DFT results

Compound & Symmetry & Case & Functional & Result \\
\hline
triclinic C6H10Cl4N4Pd & No. 2 & - & r2SCAN+D3(BJ) & calculated Eg^dir 2.179 eV \\
triclinic MnPd4Au & No. 2 & - & DFT (PBEsol) & density of electronic states g(E) within roughly 0.4 eV on either side of the Fermi level 0.882 states/eV per atom; highest Γ-point phonon frequency of the simulation cell 213.2 cm-1; max. atomic spin moment ms 3.924 Bohr magnetons \\
NiPtBi3 & P21/m & +1.5% uniaxial strain along [001], other dimensions held & HSE12s & density of electronic states g(E) within roughly 0.2 eV on either side of the Fermi level 0.412 states/eV per atom \\
Ba4NiBiO8 & Cmmm & - & r2SCAN meta-GGA & calculated band-gap energy 0.00 eV \\
tetragonal Mo2Fe3Al & No. 123 & - & PET-OMat-S (machine-learned potential) & elastic constant C44 116.6 GPa; Hill-averaged Poisson ratio 0.319; longitudinal wave speed cL in a polycrystal 5.731 km/s; polycrystalline transverse sound velocity 2.957 km/s; Debye temperature from elastic wave velocities 420.4 K \\
tetragonal AuCuBi2O2S2 & No. 115 & - & revTPSS & photon energy at which the absorption coefficient reaches 10 μm⁻¹ 1.404 eV; optical reflectance for 589 nm light 34.77 %; RI at 589 nm 3.470; extinction coefficient k at 589 nm 1.138; RI at 193 nm 2.010; extinction coefficient k at 193 nm 2.429 \\
SiSn & P4122 & - & GFN1-xTB (tight binding) & volume per atom 26.8 Å^3/atom \\
cubic K2SnCl6 & Fm-3m & -0.75% uniaxial strain along [110] & PET-MAD-S 1.6 (machine-learned potential) & strain energy Es 0.120 meV per atom; stress along the uniaxial loading direction (positive for tension) -0.186 GPa \\
Sr2CoBiO6 & I4/m & - & BLYP & magnetization M 0.14 μB per atom \\
orthorhombic BaAg2 & No. 65 & - & WC & density of electronic states g(E) within roughly 0.4 eV on either side of the Fermi level 0.439 states/eV per atom \\
orthorhombic ScNi2Pt2Au & No. 44 & +2.4% (001) biaxial strain, out-of-plane dimension fixed & r2SCAN meta-GGA & density of electronic states g(E) within roughly 0.2 eV on either side of the Fermi level 0.772 states/eV per atom; average in-plane normal stress (+ tensile, − compressive) 8.958 GPa \\
monoclinic Ba2Bi2O5 & No. 14 & - & HSE06 hybrid DFT & calculated band-gap energy 2.94 eV \\